Calculated properties

r2SCAN+rVV10 run on bare InP(110) facet, reaction SiH3(NiPr2) → SiH3* + NiPr2* (dissociative adsorption), A = 1.47 nm² per surface cell finished: Bader charge of the reacting In atom at the transition state = 1.06 e, Bader charge of the reacting P atom at the transition state = -1.03 e, Bader charge of the reacting Si atom at the transition state = 2.67 e, Bader charge of the reacting N atom at the transition state = -1.28 e